We ran SCAN+rVV10 on tetragonal ordered ZrSiSe$_{0.75}$S$_{0.25}$ (I4mm) and found that its energy of mixing from ZrSiS and ZrSiSe in the P4/nmm structure is 7.807 meV/atom.
When tetragonal ordered ZrSiSe$_{0.5}$S$_{0.5}$ (P4mm) is calculated with PBEsol (remark: doubtful), the energy of mixing from ZrSiS and ZrSiSe in the P4/nmm structure is 10.34 meV/atom.